Simulation summary

GeS (germanium(II) sulfide), sheet, -1.2% in-plane uniaxial strain perpendicular to the shortest lattice vector by HSEsol → ionization potential 5.0 eV